First-principles data

r2SCAN+D3(BJ) predicts that AsI₃ (R3̄) (+1.6% [11̄00] uniaxial strain) has a CBM effective mass of 0.76 m_0.
PET-OMat-S (machine-learned potential) predicts that TiAgAl2 (Fm-3m) has an atomic volume of 16.4 Å3/atom.
MACE-MPA-0 (machine-learned potential) predicts that AuInSeTe (R3m) (+2.4% [0001] uniaxial strain) has an atomic volume of 33.6 Å3/atom.
GFN1-xTB (tight binding) predicts that CuPt-ordered In2PAs (R3m) (+2% biaxial strain in the (0001) plane) has an E_strained − E_unstrained of 6.574 meV per atom and a mean biaxial stress (tension positive) of 1.921 GPa.
vdW-DF-C09 predicts that InSb₃S₆ (R3m) ([112̄0], [11̄00] shear strain component = +4.5%) has a harmonic average of the effective mass of holes over crystal directions of 0.793 m_0.
PBEsol predicts that InBi (Immm) (-0.5% uniaxial strain along [100]) has a cell length a of 3.253 Å, a lattice constant b of 5.732 Å, a unit cell dimension c of 6.208 Å, a ρ of 9.291 g/cc, an average nearest-neighbour interatomic distance of 3.104 Å and a minimum first-shell coordination distance d_min of In of 3.104 Å.
MACE-MPA-0 (machine-learned potential) gives BaSnZr₂O₆ (Pmm2) (remark: without LO-TO splitting) a highest-frequency Γ mode without LO–TO splitting of 669 cm-1.
PBE predicts that MoCrB₄ (P6/mmm) (+0.75% [11̄00] uniaxial strain) has a calculated band gap of 0.00 eV.